Calculated properties

GGA-PBEsol predicts that a slab model of the (001) surface of GeHgRb2Se4 (~14 Å thick, indexed on the ordered crystal's axes, outermost Se replaced by Te) (remark: doubtful: the cells may differ in a second way, such as a distortion that only some of them made, so their differences needn't come from the stated change) has a mean nearest-neighbour distance of 2.739 Å, a thickness between the outermost atoms of 13.95 Å and a distance from a substituted site to the nearest host atom in the film of 2.638 Å. HSE gives La2O6ScTi(010) (space group P21/c) (5.7 Å slab) a mean nearest-neighbour distance of 2.036 Å, a film thickness (nucleus to nucleus) of 4.762 Å and a shortest interatomic distance of 1.854 Å. r²SCAN gives RuSi2Ti2(100) (space group P4/mbm) (6.1 Å slab) a mean nearest-neighbour distance of 2.461 Å, a film thickness (nucleus to nucleus) of 5.069 Å and a shortest interatomic distance of 2.355 Å. GGA-PBEsol predicts that L21 Ag2DyIn(110) (4.9 Å slab) has a mean nearest-neighbour distance of 2.894 Å, a film thickness (nucleus to nucleus) of 2.599 Å and a shortest interatomic distance of 2.874 Å. r²SCAN predicts that Ba5GaMg4(110) (space group P4/mmm) (8.8 Å slab) has a mean nearest-neighbour distance of 3.599 Å, a film thickness (nucleus to nucleus) of 6.222 Å and a shortest interatomic distance of 3.371 Å. r²SCAN predicts that Au4RhSc5(110) (space group P4/mmm) (9.4 Å slab) has a mean nearest-neighbour distance of 2.780 Å, a film thickness (nucleus to nucleus) of 7.444 Å and a shortest interatomic distance of 2.579 Å. r²SCAN gives the (10-10) surface of Mn2Ga2Si (space group P-3m1) (10.4 Å film) a mean nearest-neighbour distance of 2.466 Å, a film thickness (nucleus to nucleus) of 9.454 Å and a shortest interatomic distance of 2.407 Å. GGA-PBEsol predicts that a slab model of the (11-20) surface of AsBiHg (approx. thickness 8 Å, Cd instead of the outermost Hg) has a mean nearest-neighbour distance of 2.759 Å, a thickness between the outermost atoms of 6.600 Å and a distance from a substituted site to the nearest host atom in the film of 3.062 Å.